{"formula": "Ti2Sn2SSe7", "sg": "P3m1", "xc": "rev-vdW-DF2", "density of states within about 0.4 eV of the Fermi level [states/eV per atom]": 0.588}
{"formula": "HfWSi2C4", "sg": "P3m1", "case": "P3m1 order with 10% unlike pairs", "xc": "PBEsol", "density of states within about 0.4 eV of the Fermi level [states/eV per atom]": 0.261, "energy relative to the P3m1 order with 20% unlike pairs [meV/atom]": -16.38}